Calculated properties

- Ca2TeO5 (C2/c), 600 K: DFT-r2SCAN phonon thermal conductivity 2.7 W/m·K, lattice contribution to thermal conductivity in the isotopically pure limit 2.7 W/m·K, lattice thermal conductivity of a polycrystal with 100 nm grains 2.4 W/m·K, thermal diffusivity due to phonons 0.94 mm²/s, isochoric volumetric heat capacity 2.89 MJ/(m³ K), heat-capacity-weighted anharmonic phonon linewidth as a percentage of frequency 5.3
- CuLa4O7 (C2/m), 600 K: DFT-r2SCAN lattice thermal conductivity (κ_l) along [100] 2.4 W/m·K, κ_L,b 2.4 W/m·K, lattice thermal conductivity κ_l in the c direction 2.0 W/m·K
- In(TeO3)Cl (P21/c), at 600 K: r2SCAN+rVV10 phonon thermal conductivity 2.2 W/m·K, lattice contribution to thermal conductivity in the isotopically pure limit 2.2 W/m·K, lattice thermal conductivity of a polycrystal with 100 nm grains 1.8 W/m·K, thermal diffusivity due to phonons 0.93 mm²/s, isochoric volumetric heat capacity 2.38 MJ/(m³ K), heat-capacity-weighted anharmonic phonon linewidth as a percentage of frequency 4.8
- Fe3OF5 (C2/m), 600 K: r2SCAN+U phonon thermal conductivity 3.3 W/m·K, lattice contribution to thermal conductivity in the isotopically pure limit 3.3 W/m·K, lattice thermal conductivity of a polycrystal with 100 nm grains 3.0 W/m·K, thermal diffusivity due to phonons 0.99 mm²/s, isochoric volumetric heat capacity 3.36 MJ/(m³ K), heat-capacity-weighted anharmonic phonon linewidth as a percentage of frequency 5.7
- Ca2SiS4 (Pnma), 600 K: DFT-r2SCAN phonon thermal conductivity 2.0 W/m·K, lattice contribution to thermal conductivity in the isotopically pure limit 2.0 W/m·K, lattice thermal conductivity of a polycrystal with 100 nm grains 1.7 W/m·K, thermal diffusivity due to phonons 1.3 mm²/s, isochoric volumetric heat capacity 1.62 MJ/(m³ K), heat-capacity-weighted anharmonic phonon linewidth as a percentage of frequency 3.2
- RhNaRb2Cl6 (P-3m1), 300 K: r2SCAN+rVV10 phonon thermal conductivity 0.79 W/m·K, lattice contribution to thermal conductivity in the isotopically pure limit 0.80 W/m·K, lattice thermal conductivity of a polycrystal with 100 nm grains 0.69 W/m·K, thermal diffusivity due to phonons 0.55 mm²/s, isochoric volumetric heat capacity 1.45 MJ/(m³ K), heat-capacity-weighted anharmonic phonon linewidth as a percentage of frequency 5.7
- ZnTi2N MAX phase, 600 K: DFT-r2SCAN (remark: metallic, and in good metals electrons carry most of the heat; by r2SCAN, their part is 21 W/(m K) at 300 K; the lattice part leaves out scattering by electrons, so may be too high) phonon thermal conductivity 4.4 W/m·K, lattice contribution to thermal conductivity in the isotopically pure limit 4.4 W/m·K, lattice thermal conductivity of a polycrystal with 100 nm grains 3.3 W/m·K, thermal diffusivity due to phonons 1.5 mm²/s, isochoric volumetric heat capacity 3.01 MJ/(m³ K), heat-capacity-weighted anharmonic phonon linewidth as a percentage of frequency 4.6
- B19 VPt (Pmma), at 600 K: DFT-r2SCAN (remark: metallic, and in good metals electrons carry most of the heat; by r2SCAN, their part is 27 W/(m K) at 300 K; the lattice part leaves out scattering by electrons, so may be too high) lattice thermal conductivity (κ_l) along [100] 5.7 W/m·K, κ_L,b 13 W/m·K, lattice thermal conductivity κ_l in the c direction 4.8 W/m·K
- Li2BaMgP2O8 (P-3), 300 K: DFT-r2SCAN phonon thermal conductivity 3.1 W/m·K, lattice contribution to thermal conductivity in the isotopically pure limit 3.1 W/m·K, lattice thermal conductivity of a polycrystal with 100 nm grains 2.3 W/m·K, thermal diffusivity due to phonons 1.2 mm²/s, isochoric volumetric heat capacity 2.52 MJ/(m³ K), heat-capacity-weighted anharmonic phonon linewidth as a percentage of frequency 3.2
- RhAsS (P213), 600 K: DFT-r2SCAN phonon thermal conductivity 13 W/m·K, lattice contribution to thermal conductivity in the isotopically pure limit 13 W/m·K, lattice thermal conductivity of a polycrystal with 100 nm grains 8.1 W/m·K, thermal diffusivity due to phonons 5.5 mm²/s, isochoric volumetric heat capacity 2.46 MJ/(m³ K), heat-capacity-weighted anharmonic phonon linewidth as a percentage of frequency 0.64
- SnBe2GeAs4 (I-4), 600 K: DFT-r2SCAN phonon thermal conductivity 13 W/m·K, lattice contribution to thermal conductivity in the isotopically pure limit 14 W/m·K, lattice thermal conductivity of a polycrystal with 100 nm grains 6.0 W/m·K, thermal diffusivity due to phonons 7.1 mm²/s, isochoric volumetric heat capacity 1.89 MJ/(m³ K), heat-capacity-weighted anharmonic phonon linewidth as a percentage of frequency 0.95
- La4N2S3 (Pnnm), 300 K: DFT-r2SCAN phonon thermal conductivity 3.5 W/m·K, lattice contribution to thermal conductivity in the isotopically pure limit 3.5 W/m·K, lattice thermal conductivity of a polycrystal with 100 nm grains 2.6 W/m·K, thermal diffusivity due to phonons 2.3 mm²/s, isochoric volumetric heat capacity 1.56 MJ/(m³ K), heat-capacity-weighted anharmonic phonon linewidth as a percentage of frequency 2.1
- Nb2CoBaO8 (P-1), 300 K: r2SCAN+U lattice thermal conductivity (κ_l) along [100] 1.6 W/m·K, κ_L,b 2.3 W/m·K, lattice thermal conductivity κ_l in the c direction 1.4 W/m·K
- AgLa3GeS7 (P63), 300 K: DFT-r2SCAN phonon thermal conductivity 2.2 W/m·K, lattice contribution to thermal conductivity in the isotopically pure limit 2.2 W/m·K, lattice thermal conductivity of a polycrystal with 100 nm grains 1.6 W/m·K, thermal diffusivity due to phonons 1.3 mm²/s, isochoric volumetric heat capacity 1.63 MJ/(m³ K), heat-capacity-weighted anharmonic phonon linewidth as a percentage of frequency 1.9
- ZnSrBaP2 (Cmc21), 600 K: r2SCAN+rVV10 phonon thermal conductivity 0.86 W/m·K, lattice contribution to thermal conductivity in the isotopically pure limit 0.87 W/m·K, lattice thermal conductivity of a polycrystal with 100 nm grains 0.74 W/m·K, thermal diffusivity due to phonons 0.56 mm²/s, isochoric volumetric heat capacity 1.54 MJ/(m³ K), heat-capacity-weighted anharmonic phonon linewidth as a percentage of frequency 7.0
- Ca2SnO4 (Pbam), at 300 K: DFT-r2SCAN phonon thermal conductivity 11 W/m·K, lattice contribution to thermal conductivity in the isotopically pure limit 12 W/m·K, lattice thermal conductivity of a polycrystal with 100 nm grains 7.4 W/m·K, thermal diffusivity due to phonons 4.5 mm²/s, isochoric volumetric heat capacity 2.53 MJ/(m³ K), heat-capacity-weighted anharmonic phonon linewidth as a percentage of frequency 1.4
- Ba4SbAsO (I4mm), at 300 K: r2SCAN+rVV10 phonon thermal conductivity 0.85 W/m·K, lattice contribution to thermal conductivity in the isotopically pure limit 0.85 W/m·K, lattice thermal conductivity of a polycrystal with 100 nm grains 0.66 W/m·K, thermal diffusivity due to phonons 0.73 mm²/s, isochoric volumetric heat capacity 1.16 MJ/(m³ K), heat-capacity-weighted anharmonic phonon linewidth as a percentage of frequency 5.6
- InAsO4 (Pnma), 600 K: DFT-r2SCAN lattice thermal conductivity (κ_l) along [100] 2.5 W/m·K, κ_L,b 2.6 W/m·K, lattice thermal conductivity κ_l in the c direction 2.3 W/m·K
- GaSe2 (P-1), 300 K: r2SCAN+rVV10 phonon thermal conductivity 4.0 W/m·K, lattice contribution to thermal conductivity in the isotopically pure limit 4.1 W/m·K, lattice thermal conductivity of a polycrystal with 100 nm grains 3.0 W/m·K, thermal diffusivity due to phonons 2.6 mm²/s, isochoric volumetric heat capacity 1.53 MJ/(m³ K), heat-capacity-weighted anharmonic phonon linewidth as a percentage of frequency 1.5
- Y2Te2S (Ibam), 600 K: r2SCAN+rVV10 phonon thermal conductivity 0.95 W/m·K, lattice contribution to thermal conductivity in the isotopically pure limit 0.95 W/m·K, lattice thermal conductivity of a polycrystal with 100 nm grains 0.84 W/m·K, thermal diffusivity due to phonons 0.68 mm²/s, isochoric volumetric heat capacity 1.40 MJ/(m³ K), heat-capacity-weighted anharmonic phonon linewidth as a percentage of frequency 6.9
- Si3C (P-4m2), at 600 K: DFT-r2SCAN (remark: metallic, and in good metals electrons carry most of the heat; the lattice part leaves out scattering by electrons, so may be too high) lattice thermal conductivity (κ_l) along [100] 38 W/m·K, κ_L,b 38 W/m·K, lattice thermal conductivity κ_l in the c direction 34 W/m·K
- Mn2Sr2O4Se (Pnma), 300 K: DFT-r2SCAN lattice thermal conductivity (κ_l) along [100] 3.9 W/m·K, κ_L,b 3.2 W/m·K, lattice thermal conductivity κ_l in the c direction 2.4 W/m·K
- CoZnSr2O2Se2 (P3m1), 600 K: DFT-r2SCAN lattice thermal conductivity (κ_l) along [100] 3.1 W/m·K, κ_L,b 3.1 W/m·K, lattice thermal conductivity κ_l in the c direction 1.5 W/m·K
- Bi4Mg5Ba (P-3m1), 300 K: r2SCAN+rVV10 lattice thermal conductivity (κ_l) along [100] 1.1 W/m·K, κ_L,b 1.1 W/m·K, lattice thermal conductivity κ_l in the c direction 1.2 W/m·K
- CdYCsSe3 (Cmcm), 300 K: r2SCAN+rVV10 phonon thermal conductivity 1.4 W/m·K, lattice contribution to thermal conductivity in the isotopically pure limit 1.4 W/m·K, lattice thermal conductivity of a polycrystal with 100 nm grains 1.2 W/m·K, thermal diffusivity due to phonons 1.1 mm²/s, isochoric volumetric heat capacity 1.29 MJ/(m³ K), heat-capacity-weighted anharmonic phonon linewidth as a percentage of frequency 2.0
- Ca4AsNTe (Cmcm), 300 K: r2SCAN+rVV10 phonon thermal conductivity 1.8 W/m·K, lattice contribution to thermal conductivity in the isotopically pure limit 1.8 W/m·K, lattice thermal conductivity of a polycrystal with 100 nm grains 1.4 W/m·K, thermal diffusivity due to phonons 1.1 mm²/s, isochoric volumetric heat capacity 1.56 MJ/(m³ K), heat-capacity-weighted anharmonic phonon linewidth as a percentage of frequency 4.4
- Sr6Sc2Al4O15 (C2), at 300 K: DFT-r2SCAN phonon thermal conductivity 2.1 W/m·K, lattice contribution to thermal conductivity in the isotopically pure limit 2.1 W/m·K, lattice thermal conductivity of a polycrystal with 100 nm grains 1.7 W/m·K, thermal diffusivity due to phonons 0.89 mm²/s, isochoric volumetric heat capacity 2.35 MJ/(m³ K), heat-capacity-weighted anharmonic phonon linewidth as a percentage of frequency 3.5
- CrYOTe2 (C2/m), 300 K: DFT-r2SCAN (remark: metallic, and in good metals electrons carry most of the heat; the lattice part leaves out scattering by electrons, so may be too high) lattice thermal conductivity (κ_l) along [100] 2.9 W/m·K, κ_L,b 5.1 W/m·K, lattice thermal conductivity κ_l in the c direction 1.8 W/m·K
- MnOF (Imma), 300 K: r2SCAN+U lattice thermal conductivity (κ_l) along [100] 19 W/m·K, κ_L,b 4.9 W/m·K, lattice thermal conductivity κ_l in the c direction 7.9 W/m·K
- SrBaTe2 (P4/mmm), 600 K: r2SCAN+rVV10 lattice thermal conductivity (κ_l) along [100] 3.0 W/m·K, κ_L,b 3.0 W/m·K, lattice thermal conductivity κ_l in the c direction 2.7 W/m·K
- Cr4AlNiS8 (F-43m), 600 K: DFT-r2SCAN phonon thermal conductivity 6.2 W/m·K, lattice contribution to thermal conductivity in the isotopically pure limit 6.3 W/m·K, lattice thermal conductivity of a polycrystal with 100 nm grains 3.9 W/m·K, thermal diffusivity due to phonons 2.7 mm²/s, isochoric volumetric heat capacity 2.31 MJ/(m³ K), heat-capacity-weighted anharmonic phonon linewidth as a percentage of frequency 1.5
- Ga2CaP2 (P63/mmc), 300 K: DFT-r2SCAN lattice thermal conductivity (κ_l) along [100] 11 W/m·K, κ_L,b 11 W/m·K, lattice thermal conductivity κ_l in the c direction 7.8 W/m·K